{"formula": "monoclinic ordered Cd0.8Zn0.2S0.2Te0.5Se0.3", "sg": "C2", "xc": "r²SCAN", "ρ_calc [g/cm³]": 5.478, "mean nearest-neighbour (NN) spacing [Å]": 2.626, "cell parameter a [Å]": 6.203, "b-axis lattice constant [Å]": 31.04, "lattice parameter c [Å]": 6.201, "angle β between the conventional lattice vectors a and c [deg]": 90.13}
{"formula": "tetragonal ordered Cs0.5K0.5AgF3", "sg": "I422", "xc": "GGA-PBEsol", "ρ_calc [g/cm³]": 5.013, "mean nearest-neighbour (NN) spacing [Å]": 2.320, "average distance between Cs and its 12 nearest neighbours [Å]": 3.086, "average distance between K and its 12 nearest neighbours [Å]": 3.086}
{"formula": "tetragonal V8Pd", "sg": "I4/mmm", "xc": "r²SCAN", "ρ_calc [g/cm³]": 7.066, "mean nearest-neighbour (NN) spacing [Å]": 2.550, "cell parameter a [Å]": 8.899, "lattice parameter c [Å]": 3.050, "average distance between V and its 8 nearest neighbours [Å]": 2.587}
{"formula": "Sn4Se5", "sg": "I4/m", "xc": "r²SCAN", "ρ_calc [g/cm³]": 5.823, "mean nearest-neighbour (NN) spacing [Å]": 2.807, "cell parameter a [Å]": 9.206, "lattice parameter c [Å]": 5.853, "average distance between Se and its 4 nearest neighbours [Å]": 2.891}
{"formula": "MgZnLa2Sn2", "sg": "Immm", "xc": "r²SCAN", "ρ_calc [g/cm³]": 6.053, "mean nearest-neighbour (NN) spacing [Å]": 3.123, "average distance between Mg and its 12 nearest neighbours [Å]": 3.241, "average distance between Zn and its 12 nearest neighbours [Å]": 3.240}
{"formula": "tetragonal ordered Ta1.5Nb1.5Co2Cu", "sg": "I4/mmm", "xc": "r²SCAN", "ρ_calc [g/cm³]": 11.56, "mean nearest-neighbour (NN) spacing [Å]": 2.656, "cell parameter a [Å]": 3.908, "lattice parameter c [Å]": 22.27, "average distance between Ta and its 12 nearest neighbours [Å]": 2.719, "average distance between Nb and its 12 nearest neighbours [Å]": 2.718}
{"formula": "monoclinic BaSrCuAsO", "sg": "Pm", "xc": "HSE06", "ρ_calc [g/cm³]": 5.484, "mean nearest-neighbour (NN) spacing [Å]": 2.346, "cell parameter a [Å]": 6.834, "b-axis lattice constant [Å]": 4.129, "lattice parameter c [Å]": 8.562, "angle β between the conventional lattice vectors a and c [deg]": 108.0}
{"formula": "monoclinic ordered Mg2Al0.5Ga1.5Te2Se3", "sg": "Cm", "xc": "rev-vdW-DF2", "ρ_calc [g/cm³]": 4.691, "mean nearest-neighbour (NN) spacing [Å]": 2.621, "cell parameter a [Å]": 34.01, "b-axis lattice constant [Å]": 4.033, "lattice parameter c [Å]": 6.947, "angle β between the conventional lattice vectors a and c [deg]": 101.8}
{"formula": "Ca2ZrSnPN3", "sg": "Pm", "xc": "r²SCAN", "ρ_calc [g/cm³]": 4.719, "mean nearest-neighbour (NN) spacing [Å]": 2.283, "cell parameter a [Å]": 6.346, "b-axis lattice constant [Å]": 3.377, "lattice parameter c [Å]": 6.373, "angle β between the conventional lattice vectors a and c [deg]": 110.7}
{"formula": "orthorhombic Sc4TaS2", "sg": "Cmcm", "xc": "r²SCAN", "ρ_calc [g/cm³]": 4.966, "mean nearest-neighbour (NN) spacing [Å]": 2.587, "cell parameter a [Å]": 3.436, "b-axis lattice constant [Å]": 12.83, "lattice parameter c [Å]": 12.89, "average distance between Ta and its 6 nearest neighbours [Å]": 2.902}
{"formula": "monoclinic MnFeSe2F2", "sg": "Pm", "xc": "rev-vdW-DF2", "ρ_calc [g/cm³]": 5.100, "mean nearest-neighbour (NN) spacing [Å]": 2.215, "average distance between Mn and its 3 nearest neighbours [Å]": 2.098, "average distance between Fe and its 3 nearest neighbours [Å]": 2.202}
{"formula": "orthorhombic LuMn2C2", "sg": "Fddd", "xc": "r²SCAN", "ρ_calc [g/cm³]": 9.307, "mean nearest-neighbour (NN) spacing [Å]": 2.006, "cell parameter a [Å]": 6.198, "b-axis lattice constant [Å]": 8.194, "lattice parameter c [Å]": 8.681, "average distance between Lu and its 10 nearest neighbours [Å]": 2.678}
{"formula": "orthorhombic CaB4", "sg": "Pnma", "xc": "r²SCAN", "ρ_calc [g/cm³]": 2.804, "mean nearest-neighbour (NN) spacing [Å]": 1.896, "cell parameter a [Å]": 5.487, "b-axis lattice constant [Å]": 4.384, "lattice parameter c [Å]": 8.206, "average distance between Ca and its 11 nearest neighbours [Å]": 2.742}
{"formula": "orthorhombic ordered HfZr5Al0.5Ga0.5Sb2", "sg": "Imm2", "xc": "r²SCAN", "ρ_calc [g/cm³]": 7.770, "mean nearest-neighbour (NN) spacing [Å]": 2.863, "cell parameter a [Å]": 7.914, "b-axis lattice constant [Å]": 13.17, "lattice parameter c [Å]": 7.597, "average distance between Ga and its 6 nearest neighbours [Å]": 2.695}
{"formula": "Ti2Au2AlTl", "sg": "P-4m2", "xc": "HSE06", "ρ_calc [g/cm³]": 10.09, "mean nearest-neighbour (NN) spacing [Å]": 2.658, "average distance between Al and its 4 nearest neighbours [Å]": 2.606, "average distance between Tl and its 4 nearest neighbours [Å]": 2.760}
{"formula": "triclinic Ba2Cd2Se3SO16", "sg": "P1", "xc": "r²SCAN", "ρ_calc [g/cm³]": 4.921, "mean nearest-neighbour (NN) spacing [Å]": 1.779, "cell parameter a [Å]": 5.129, "b-axis lattice constant [Å]": 8.135, "lattice parameter c [Å]": 8.894, "average distance between S and its 4 nearest neighbours [Å]": 1.481}
{"formula": "AlSbO4", "sg": "C2/m", "xc": "HSE06", "ρ_calc [g/cm³]": 5.021, "mean nearest-neighbour (NN) spacing [Å]": 1.854, "cell parameter a [Å]": 12.16, "b-axis lattice constant [Å]": 3.825, "lattice parameter c [Å]": 6.342, "angle β between the conventional lattice vectors a and c [deg]": 107.4}
{"formula": "tetragonal ordered YCd0.5Mg0.25Zn0.25AsO", "sg": "I-42m", "xc": "HSE06", "ρ_calc [g/cm³]": 5.831, "mean nearest-neighbour (NN) spacing [Å]": 2.460, "cell parameter a [Å]": 5.708, "lattice parameter c [Å]": 18.07, "average distance between Zn and its 8 nearest neighbours [Å]": 2.752, "average distance between Mg and its 8 nearest neighbours [Å]": 2.773}
{"formula": "triclinic ordered In0.5Ga0.5Se", "sg": "P-1", "xc": "GGA-PBEsol", "ρ_calc [g/cm³]": 5.532, "mean nearest-neighbour (NN) spacing [Å]": 2.572, "cell parameter a [Å]": 6.200, "b-axis lattice constant [Å]": 6.265, "lattice parameter c [Å]": 6.812, "average distance between Ga and its 4 nearest neighbours [Å]": 2.433}
{"formula": "monoclinic ordered In0.25Al0.125Ga0.625Te0.5S0.5", "sg": "Cm", "xc": "HSE06+D3", "ρ_calc [g/cm³]": 4.729, "mean nearest-neighbour (NN) spacing [Å]": 2.509, "cell parameter a [Å]": 34.05, "b-axis lattice constant [Å]": 3.887, "lattice parameter c [Å]": 6.732, "angle β between the conventional lattice vectors a and c [deg]": 101.4}
{"formula": "monoclinic As2S2O", "sg": "C2", "xc": "rev-vdW-DF2", "ρ_calc [g/cm³]": 3.260, "mean nearest-neighbour (NN) spacing [Å]": 2.032, "angle β between the conventional lattice vectors a and c [deg]": 106.9, "average distance between S and its 2 nearest neighbours [Å]": 2.308}
{"formula": "triclinic ordered Hg0.75Zn0.125Cd0.125Te", "sg": "P1", "xc": "r²SCAN", "ρ_calc [g/cm³]": 7.204, "mean nearest-neighbour (NN) spacing [Å]": 2.784, "cell parameter a [Å]": 7.983, "b-axis lattice constant [Å]": 7.985, "lattice parameter c [Å]": 9.211, "average distance between Zn and its 4 nearest neighbours [Å]": 2.681}
{"formula": "trigonal NaCu4Se4", "sg": "P-3m1", "xc": "r²SCAN", "ρ_calc [g/cm³]": 5.643, "mean nearest-neighbour (NN) spacing [Å]": 2.452, "cell parameter a [Å]": 3.993, "lattice parameter c [Å]": 12.64, "average distance between Se and its 4 nearest neighbours [Å]": 2.395}
{"formula": "Pb3MgZnSn3S8", "sg": "Cm", "xc": "GGA-PBEsol", "ρ_calc [g/cm³]": 6.108, "mean nearest-neighbour (NN) spacing [Å]": 2.620, "cell parameter a [Å]": 28.59, "b-axis lattice constant [Å]": 3.905, "lattice parameter c [Å]": 6.511, "angle β between the conventional lattice vectors a and c [deg]": 98.09}
{"formula": "cubic ordered ZrIrCuAl0.75Ga0.25", "sg": "P-43m", "xc": "r²SCAN", "ρ_calc [g/cm³]": 10.28, "mean nearest-neighbour (NN) spacing [Å]": 2.713, "cell parameter a [Å]": 6.288, "average distance between Al and its 8 nearest neighbours [Å]": 2.718, "average distance between Ga and its 8 nearest neighbours [Å]": 2.738}
{"formula": "VCr2Fe6", "sg": "Immm", "xc": "r²SCAN", "remark": "doubtful", "ρ_calc [g/cm³]": 7.486, "mean nearest-neighbour (NN) spacing [Å]": 2.493, "cell parameter a [Å]": 2.918, "b-axis lattice constant [Å]": 8.488, "lattice parameter c [Å]": 8.777, "average distance between Cr and its 8 nearest neighbours [Å]": 2.513}
{"formula": "cubic ordered Al0.25In0.75As", "sg": "P-43m", "xc": "r²SCAN", "ρ_calc [g/cm³]": 5.172, "mean nearest-neighbour (NN) spacing [Å]": 2.540, "cell parameter a [Å]": 5.995, "average distance between In and its 4 nearest neighbours [Å]": 2.636}
{"formula": "monoclinic Lu4Te3S2O2", "sg": "C2", "xc": "r²SCAN", "ρ_calc [g/cm³]": 7.280, "mean nearest-neighbour (NN) spacing [Å]": 2.411, "cell parameter a [Å]": 6.415, "b-axis lattice constant [Å]": 13.53, "lattice parameter c [Å]": 6.399, "angle β between the conventional lattice vectors a and c [deg]": 104.4}
{"formula": "tetragonal ZrCoNiZn", "sg": "I-4m2", "xc": "r²SCAN", "ρ_calc [g/cm³]": 8.357, "mean nearest-neighbour (NN) spacing [Å]": 2.608, "average distance between Zr and its 12 nearest neighbours [Å]": 2.721}
{"formula": "monoclinic SnSeTe", "sg": "C2", "xc": "GGA-PBEsol", "ρ_calc [g/cm³]": 5.859, "mean nearest-neighbour (NN) spacing [Å]": 2.667, "cell parameter a [Å]": 13.16, "b-axis lattice constant [Å]": 6.274, "lattice parameter c [Å]": 4.725, "angle β between the conventional lattice vectors a and c [deg]": 109.0}
{"formula": "orthorhombic V4Ni2Pd", "sg": "Cmmm", "xc": "r²SCAN", "ρ_calc [g/cm³]": 7.983, "mean nearest-neighbour (NN) spacing [Å]": 2.362, "cell parameter a [Å]": 4.719, "b-axis lattice constant [Å]": 8.320, "lattice parameter c [Å]": 4.531, "average distance between Ni and its 12 nearest neighbours [Å]": 2.564}
{"formula": "monoclinic K2SrZn2Se3S", "sg": "Cm", "xc": "HSE06", "ρ_calc [g/cm³]": 3.640, "mean nearest-neighbour (NN) spacing [Å]": 2.710, "cell parameter a [Å]": 16.25, "b-axis lattice constant [Å]": 4.164, "lattice parameter c [Å]": 8.449, "angle β between the conventional lattice vectors a and c [deg]": 115.5}